hydroxylated (1-102) surface of α-Al2O3, with 4.1 terminal and 4.1 bridging OH per square nanometre, ordered monolayer of the aminosilane C10H17NSi (O-H* + R-SiMe2(NMe2) → O-SiMe2R* + HNMe2, R = phenyl), molecules packed at 2.74 per nm², 2 to a cell by rev-vdW-DF2 (remark: this kind of calculation missed its lab check; such changes were mostly too negative) => work function shift ΔΦ on coating (vacuum-level step, excluding band bending) 0.11 eV
unmodified TiC (100) surface, ordered monolayer of the carboxylic acid C5H10O2 (R-COOH → RCOO* + ½ H2, R = butyl), molecules packed at 4.29 per nm², 2 to a cell by r2SCAN+rVV10 on rev-vdW-DF2 geometries (remark: this kind of calculation missed its lab check; such changes were mostly too negative) => overlayer-induced change in work function ΔW -0.36 eV
bare anatase TiO2(101) slab, ordered monolayer of the thiol C12H10S (R-SH → RS* + H*, R = biphenyl-4-yl, H* on a surface anion), molecules packed at 5.17 per nm², 2 to a cell by rev-vdW-DF2 (remark: this kind of calculation missed its lab check; such changes were mostly too negative; protons moved, so the layer isn't quite the equation's product) => work function shift ΔΦ on coating (vacuum-level step, excluding band bending) -1.31 eV
clean (-111) surface of monoclinic ZrO2, ordered monolayer of the carboxylic acid C12H22O2 (R-COOH → RCOO* + H*, R = undec-10-enyl, H* on a surface anion), molecules packed at 2.25 per nm², 1 to a cell by rev-vdW-DF2 (remark: this kind of calculation missed its lab check; such changes were mostly too negative) => work function shift ΔΦ on coating (vacuum-level step, excluding band bending) -1.13 eV